gaseous BCl3(PH3), name: trichloro(phosphine)boron
functional: ωB97M-V//ωB97X-D3(BJ)
H 1s weight in the excess-electron MO of the relaxed anion: 30 %
P 3p weight in the excess-electron MO of the relaxed anion: 24 %
Cl 3p weight in the excess-electron MO of the relaxed anion: 11 %
B 2p weight in the excess-electron MO of the relaxed anion: 9 %
B 2s weight in the excess-electron MO of the relaxed anion: 7 %
P 3s weight in the excess-electron MO of the relaxed anion: 6 %